First-principles data

Calculations on EuCo4As3 (No. 123) (at the lattice parameters of EuCo4P3) with MS-PBEl yield a near-Fermi-level density of states (DOS, window half-width ≈ 0.2 eV) of 0.489 states/eV per atom, an electron spin polarization in an energy window around EF of 15.14 % and a max. atomic spin moment ms of 6.522 μB.

With TM, we obtain for Ta2Nb2C5 (No. 8) (-1.2% (001) biaxial strain) a near-Fermi-level density of states (DOS, window half-width ≈ 0.2 eV) of 0.380 states/eV per atom.

With r2SCAN meta-GGA, we obtain for δ-TaN (No. 225) a near-Fermi-level density of states (DOS, window half-width ≈ 0.2 eV) of 0.407 states/eV per atom.

Calculations on Ca3Hg3As2Sb (P-62m) with MS1 (remark: doubtful) yield a near-Fermi-level density of states (DOS, window half-width ≈ 0.2 eV) of 0.264 states/eV per atom.

With v2-sregTM, we obtain for ZrPt7 (No. 225) (-1.5% [111] uniaxial strain) a near-Fermi-level density of states (DOS, window half-width ≈ 0.2 eV) of 0.981 states/eV per atom.

Calculations on Ti2VNi3 (R-3m) (+1% uniaxial strain along [1-100]) with GGA-PBEsol yield a near-Fermi-level density of states (DOS, window half-width ≈ 0.2 eV) of 1.355 states/eV per atom, a strain energy per atom of 1.033 meV per atom and a stress along the uniaxial loading direction (positive for tension) of 2.438 GPa.

With HSE06 hybrid DFT, we obtain for PdAuAg2Sn6 (P2) (+1.6% uniaxial strain along [100]) a near-Fermi-level density of states (DOS, window half-width ≈ 0.2 eV) of 0.337 states/eV per atom.

Calculations on MgHf2B6 (No. 191) with GGA-PBEsol yield a near-Fermi-level density of states (DOS, window half-width ≈ 0.2 eV) of 0.160 states/eV per atom.

With GGA-PBEsol, we obtain for LuOs2Ge2 (No. 139) a near-Fermi-level density of states (DOS, window half-width ≈ 0.2 eV) of 0.633 states/eV per atom, a polycrystalline shear modulus in the Voigt-Reuss-Hill approximation of 58.34 GPa, an E_Hill of 157.0 GPa, a c11 of 229.7 GPa, a c12 of 114.5 GPa and a c13 of 148.8 GPa.

Calculations on cubic Mn2FeGa with r2SCAN meta-GGA yield a near-Fermi-level density of states (DOS, window half-width ≈ 0.2 eV) of 0.646 states/eV per atom, a mean Fermi velocity ⟨vF⟩ of 2.330 10⁵ m/s, an electron spin polarization in an energy window around EF of 36.29 % and a max. atomic spin moment ms of 3.204 μB.

Calculations on Ca3Ag2Sn (P4/mmm) (on the lattice of Ca3Ag2Ga) with r2SCAN meta-GGA yield a near-Fermi-level density of states (DOS, window half-width ≈ 0.2 eV) of 0.475 states/eV per atom.

With HSE03, we obtain for Ti5MnRh4 (P4/mmm) a near-Fermi-level density of states (DOS, window half-width ≈ 0.2 eV) of 0.431 states/eV per atom.